DFT results

180° polarization domain wall on (31-40) in wurtzite-structure ZnS, kinked IDB*, kink spacing 3½ cells, migrating by kink motion, -2% biaxial strain perpendicular to the polar axis by r²SCAN+rVV10 (remark: not checked against measurements) -> domain wall energy 223.8 mJ/m², energy barrier for domain-wall motion by one step, per unit area 75.0 mJ/m², lattice depinning field of the domain wall moving as a whole, 0 K 25 MV/cm, polarization change from one side of the DW to the other 136.1 μC/cm²
bare Cu(111), HfCl4 adsorbed on a full inhibitor layer of (dimethylamino)dimethyl(octyl)silane (bound by SiMe2(nOct)(NMe2) → SiC12H28N* + ½ H2; 1.3 per nm²), 1.48 nm² cell by optB88-vdW//r²SCAN+rVV10 (remark: not checked against measurements) -> adsorption energy of the intact molecule, negative when bound -0.55 eV
Σ9 (114)[1-10] symmetric tilt grain boundary in CsCl-type RuAl by RPBE (remark: not checked against measurements) -> grain boundary energy 1.459 J m-2
orthorhombic Hf0.5Zr0.5O2(100) on amorphous SiO2, Zr atom (bonded to 7 O at 1.97 to 2.67 Å; 2.6 Å from the defect's centre; 1.2 Å into the orthorhombic Hf0.5Zr0.5O2 from the interface) at interstitial H (charge +1; 0.4 Å into the orthorhombic Hf0.5Zr0.5O2 from the interface) in a stack by r²SCAN ΔSCF on HSE06 geometries (remark: atoms' shifts narrowly missed their lab check; one small model of the interface; the alloy is an ordered stand-in) -> core-level Zr 3d binding-energy shift (relative to the mean line inside the orthorhombic Hf0.5Zr0.5O2 without the defect) 0.60 eV
elementary step AlHF2* → AlHF* + F* at the Al/Rh-terminated (110) surface of RhAl by harmonic transition-state theory on rev-vdW-DF2 (remark: this method missed its lab check on barriers; a bond is so stretched that an adsorbate may be little more than its pieces) -> log10 of the backward rate constant in site⁻¹ s⁻¹ at 300 °C and unit coverages 10.0
C-doped GaAs (F-43m, 8.1×10²⁰ cm⁻³, 3.7% of As sites substituted), periodic neutral impurities, r2SCAN lattice of the undoped host, spin-orbit coupling neglected by HSE06 on r²SCAN geometries (remark: not checked against measurements) -> impurity scattering potential for holes (rms matrix element times cell volume) at q = 0.64 Å⁻¹ and 0.34 eV from the valence band edge 13 eV Å³
amorphous Si3N4 with surface densities of 4.3 NH2 and 4.3 NH per nm², 1-hexene adsorbed, in-plane cell area 1.16 nm² by optB88-vdW//r²SCAN+rVV10 (remark: not checked against measurements; one patch of a glass that a learned potential made; the slab has a lower form) -> adsorption energy of the intact molecule, negative when bound -0.80 eV
the gas-phase dissociative electron attachment e⁻ + CH2OMe → CH3OCH + H⁻, parent molecule: methoxymethyl radical by ωB97M-V//ωB97X-D3(BJ) (remark: not checked against measurements) -> 0 K thermochemical threshold energy 2.62 eV
Be-for-Sn substitution in a freestanding 1T-phase SnS2 monolayer by r²SCAN+rVV10 (remark: one charge is never the lowest in HSE06 (negative U); such values missed their lab check) -> (0/-) acceptor level above the valence band 2.00 eV, (0/-) acceptor level below the conduction band -0.05 eV, (0/-1) charge transition level relative to the vacuum level -5.11 eV, (-/2-) double acceptor level above the valence band 1.70 eV, (-/2-) double acceptor level below the conduction band 0.25 eV, (-1/-2) charge transition level relative to the vacuum level -5.41 eV
wurtzite AlN with 16.7% Mg and 8.33% Ta on the cation sublattice, (0001) film, biaxial strain ε = -2%, one Al36Mg8Ta4N48 quasirandom cell, no domain walls by PBEsol (remark: not checked against measurements) -> elastic stiffness coefficient c11 (Voigt notation) 342 GPa, elastic stiffness coefficient c12 (Voigt notation) 152 GPa, elastic stiffness coefficient c13 (Voigt notation) 114 GPa, elastic stiffness coefficient c33 (Voigt notation) 315 GPa, elastic stiffness coefficient c44 (Voigt notation) 85 GPa
gas-phase reaction SiH3(NsBu2) + NH3 → SiH2(NH2)(NsBu2) + H2 by PBE0-D3(BJ) -> absolute value of the TS imaginary frequency 1351 cm^-1, breaking N-H bond length in the transition state 1.211 Å, breaking Si-H bond length in the transition state 1.897 Å, forming H-H bond length in the transition state 1.129 Å, Si···N separation in the TS structure for the nascent bond 1.885 Å
clean TiSi2(001) with the C54 structure, reaction C4H10O3P* → C4H10O2P* + O* at a full inhibitor layer of butylphosphonic acid (bound by BuPO3H2 → PC4H10O3* + H*; 3.8 per nm²), in-plane cell area 1.57 nm² by transition-state theory on optB88-vdW//r²SCAN+rVV10 (remark: r2SCAN+rVV10 missed its lab check on layers' densities and losses; a higher saddle may lie on the way; the products may lie far above their lowest places; the slab has a lower form) -> log10 of the back-reaction rate constant in s⁻¹ at 250 °C 0.9
hydroxylated α-Al2O3(0001) termination with 15.3 μ-OH/nm², C atom (in C8H8O2Ru; bonded to O and Ru; one of 2 alike) of the adsorbed product of the step Ru(chd)(CO)3 → Ru(chd)(CO)2* + CO (chd = 1,3-cyclohexadiene), adsorbed at a surface density of 0.73 × 10¹⁴ per cm² by r²SCAN on r²SCAN+rVV10 geometries (remark: the product may have lower forms) -> net Bader charge of the carbon atom in the ground state 0.91 e, Bader charge of C with the core hole (hole charge included) 0.35 e, Bader electrons gained by the adsorbate upon core-hole creation (overestimates the charge transfer) 0.14
perovskite CaTiO3 with 2 Ca replaced by La and 2 Ti by Sc in a supercell of 8 formula units, space group P1, single quasi-random configuration, relaxed stress-free cell by HSE06 on r²SCAN+rVV10 geometries (remark: not checked against measurements) -> computed energy band gap 3.74 eV
isolated neutral He–Tl atom pair, lowest-lying state found, rV(r)/(Z_1Z_2) in atomic units by scalar-relativistic r²SCAN (remark: not checked against measurements) -> Coulomb screening factor for atoms 0.35 Å apart 0.113, Coulomb screening factor for atoms 0.4 Å apart 0.0911, Coulomb screening factor for atoms 0.45 Å apart 0.0742, Coulomb screening factor for atoms 0.5 Å apart 0.0608
gaseous MoCl(CO)5⁺, triplet, cation of: pentacarbonylchloromolybdenum by ωB97X-D3(BJ) -> q_Hirshfeld(Mo) 0.41 e, q_Hirshfeld(Cl) -0.11 e, least positive net Hirshfeld charge on one coordinated CO 0.13 e, maximum Hirshfeld ligand charge q_max(CO) 0.17 e, integrated spin density on the Mo atom (Hirshfeld partitioning) 1.27, integrated spin density on the Cl atom (Hirshfeld partitioning) 0.32
gaseous W(OH)2, name: dihydroxotungsten by PBE0-D3(BJ)//ωB97X-D3(BJ) (remark: the singlet is spin-contaminated, so the true gap is probably about twice this; a ground state's spin is unsure) -> E(singlet) − E(triplet) 0.25 eV
wurtzite AlN with 4.17% Ca and 4.17% Sn on the cation sublattice, no applied stress, one SQS realization with cell contents Al44Ca2Sn2N48 by LDA (remark: the same calculation in HSE06 missed its lab check) -> computed energy band gap (counting any defect levels) 3.10 eV
near-interfacial V_O defect with one N atom added, a-HfO2 on a-In3GaZn2O8, in the amorphous In3GaZn2O8, 6.4 Å away from interface 1 by r2SCAN (remark: one site in one model; the glass itself may hold the carrier; includes a wider rearrangement of the stack; the same calculation in HSE06 missed its lab check) -> (+3/+2) charge transition level above the VBM of amorphous In3GaZn2O8 0.34 eV, (+2/0) charge transition level above the VBM of amorphous In3GaZn2O8 0.89 eV, (+2/-1) charge transition level above the VBM of amorphous In3GaZn2O8 0.90 eV
gas-phase dissociative ionization e⁻ + GaH2(OiPr) → GaH2⁺ + OiPr + 2 e⁻ by ωB97M-V//ωB97X-D3(BJ) (remark: not checked against measurements) -> 0 K thermochemical threshold energy 10.99 eV
Al(Me-amd) adsorbed on Ru(10-15), Me-amd: N,N'-dimethylacetamidinate by optB88-vdW//rev-vdW-DF2 (remark: the same calculation in rev-vdW-DF2 missed its lab check) -> reaction energy to form it from solid aluminum and gaseous CH4, NH3 and H2 0.20 eV
monoclinic As2Se3 [P21/c], O on Se's site, on the 4e site with 2 As neighbours at a mean 2.41 Å by r²SCAN+rVV10 with HSE06 band edges (remark: not converged with the cell's size; a lower state may be missing; a charge may not be stable; the carriers may be the host's own) -> (0/2-) transition level above the valence band 1.95 eV, (0/2-) transition level below the conduction band 0.04 eV
polar o-ZrO2 with 6.25% of the cations replaced by Sc and 1.56% of the O sites left vacant as compensation, one Zr30Sc2O63 quasi-random supercell as a single-domain (001) film, equibiaxial strain of +3%, Voigt axes set with 1 on the long axis and 3 on the polarization vector counted from the fluorite structure by r2SCAN (remark: not checked against measurements) -> elastic stiffness coefficient c44 (Voigt notation) 69 GPa, elastic stiffness coefficient c55 (Voigt notation) 30 GPa, elastic stiffness coefficient c66 (Voigt notation) 68 GPa
O vacancy holding two H in amorphous In-Ga-Zn oxide (In:Ga:Zn = 3:1:2) by DD-PBE0 (remark: a learned potential made the glass; not checked against measurements) -> std. dev. of ΔEr per H over sites, vacancy filled from H2 gas, charge 0 when empty and 0 when filled, Fermi level at the conduction band minimum 0.26 eV, std. dev. of ΔEr per H over sites, vacancy filled from H2 gas, charge +2 when empty and 0 when filled, Fermi level at the conduction band minimum 0.24 eV
gas-phase reaction GeCl → Ge + Cl by CCSD(T)//PBE0-D3(BJ) -> BDE_298 377.5 kJ mol⁻¹
gas-phase dissociative ionization e⁻ + GeMe2(vinyl) → GeMe(vinyl) + CH3⁺ + 2 e⁻ by CCSD(T)//ωB97X-D3(BJ) (remark: not checked against measurements) -> 0 K thermochemical threshold energy 11.81 eV
amorphous gallium-zinc oxide (1:5 Ga:Zn), Zn atom (bonded to 4 O; 3.66 Å from the defect) at an O vacancy (charge 0; the missing O was bonded to 1 Ga and 3 Zn; nearest metals Zn at 1.3 Å, Zn at 1.6 Å, Zn at 1.8 Å, Ga at 2.3 Å and Zn at 3.3 Å) by HSE06 on r²SCAN geometries (remark: such values missed their lab check; a learned potential made the glass) -> ⁶⁷Zn quadrupole coupling C_Q (eQV_zz/h) 22.0 MHz
[MoCl(OH)4(H2O)]⁻ anion in water, distorted octahedral, triplet by ωB97M-V/SMD//B3LYP-D4 with no outer waters -> E(HOMO) -7.884 eV, ε_LUMO (orbital may be diffuse) 0.683 eV, continuum solvation free energy ΔG_solv -311.2 kJ mol⁻¹, dipole moment μ about the centre of mass 7.32 D
gas-phase reaction [InMe2Cl]2 → 2 InMe2Cl by a collision-limit estimate on ωB97M-V//PBE0-D3(BJ) (remark: not checked against measurements) -> upper bound on log10(k∞/s⁻¹) at 200 °C 3.3, upper bound on log10(k∞/s⁻¹) at 300 °C 5.9, upper bound on log10(k∞/s⁻¹) at 400 °C 7.7
H2PO4⁻-promoted Si–O bond hydrolysis of the SiO2 cluster model Si(OSiH3)2F-OSiH3 in water, associative attack at 1 molar etchant, with 3 more water molecules included explicitly by PBE0-D3(BJ)/SMD//B3LYP-D4 (remark: this method missed its lab check) -> ΔG(TS4) vs. separated reactants (Si–O cleavage, 25 °C) 55.8 kJ mol⁻¹, G(product complex) − G(separated reactants) at 25 °C 25.5 kJ mol⁻¹
glassy In2O3, O atom (bonded to 4 In; 3.71 Å from the defect) at interstitial H (charge +1; as a hydroxyl; nearest metals In at 2.7 Å, In at 2.8 Å, In at 3.1 Å, In at 3.2 Å and In at 3.2 Å) by r2SCAN (remark: not checked against measurements; a learned potential made the glass; includes a lasting rearrangement of the glass; without the cell's charged background, about 0.2 eV higher per unit of positive charge; with the core hole its sign may differ) -> initial-state contribution to the O 1s binding energy shift from the average over O atoms in the defect-free film 0.90 eV, change in the atom's initial-state O 1s binding energy on introducing the defect 0.23 eV
amorphous indium-zinc oxide (1:3 In:Zn), In atom (bonded to 5 O; to 6 O without the defect; 2.30 Å from the defect) at an O vacancy (charge +2; the missing O was bonded to 1 In and 4 Zn; nearest metals Zn at 2.0 Å, Zn at 2.0 Å, In at 2.3 Å, Zn at 2.8 Å and Zn at 2.9 Å) by HSE06 on r²SCAN geometries (remark: such values missed their lab check, which had only other elements; a learned potential made the glass) -> QCC C_Q for In-115 158 MHz